Computed values

[DFT-r2SCAN] tetragonal CTiV4 (P4/nmm): net spin moment = 0.0 Bohr magnetons per atom
[r2SCAN+rVV10] trigonal BiPoSb (P3m1): net spin moment = 0.0 Bohr magnetons per atom
[DFT-HSE06] HgSn8 (Pmm2): calculated VBM–CBM gap = 0.4 eV
[Boltzmann equation in r2SCAN+rVV10] monoclinic CsP3Rb4Sn (P21/c): wave-like tunneling fraction of the lattice thermal conductivity at 300 K from r2SCAN with van der Waals corrections = 33 %, max/min LTC anisotropy at 300 K (DFT-r2SCAN + BTE) = 1.20, lattice thermal conductivity along the least conductive direction at 300 K (BTE, r2SCAN) = 0.43 W/m-K, mean relative phonon linewidth at 300 K (dispersion-corrected r2SCAN) = 4.1 %, average lattice thermal conductivity at 300 K from the Boltzmann transport equation with r2SCAN = 0.46 W/m-K
[DFT-r2SCAN] tetragonal C3Nb2Ti (I4/mmm): net spin moment = 0.0 Bohr magnetons per atom
[HSE06+D3] orthorhombic GeSbSe (Pnna): calculated VBM–CBM gap = 1.7 eV
[DFT-r2SCAN] monoclinic HgO6V2 (C2/m): formation enthalpy = -2.1 eV/atom
[DFT-PBEsol] BaPd2Ge2 (I4/mmm), (105) surface: surface formation energy = 0.8 J/m²